First-principles data

[HSE06 hybrid DFT] 3C-carborundum, Ga_C defect, charge state +1, 2 unpaired electrons (remark: rough, as its electronic state depends on the k-points): distance from Ga to Si (the nearest Si) = 2.20 Å, stretching force constant between Ga and Si (the nearest Si) = 13.9 eV/Å², distance from Ga to Si (the 2nd to 4th nearest Si) = 2.21 Å, stretching force constant between Ga and Si (the 2nd to 4th nearest Si) = 11.6 eV/Å²